First-principles data

Within PBEsol, Ir2 Ti1 Zr5 (space group #115) (remark: doubtful: the cell and its end members may not have kept one structure) is found to have a mixing energy relative to Ti₃Ir and Zr₃Ir in the Pm3̄n structure of 22.23 meV atom⁻¹.